Computed values

Ge(100)-(2×1):Cl (one Cl per dimer atom) with 18.8 O per nm² adsorbed, removal of one surface atom as GeO(g), 1.28 nm² cell; RPBE//r2SCAN+rVV10 (remark: not checked against measurements; a rebuilt layer, which a real surface needn't reach; an upper bound); lowest removal energy found among the sites, with any ligands supplied by the surface: 1.42 eV
Si(100)-(2×1):H (one H on each dimer atom) after adsorbing 2.5 HF per nm², removal of one surface atom as SiF3(g), 1.18 nm² cell; HSE06//r2SCAN+rVV10 (remark: not checked against measurements; a rebuilt layer, which a real surface needn't reach; an upper bound); lowest removal energy found among the sites, with any ligands supplied by the surface: 3.09 eV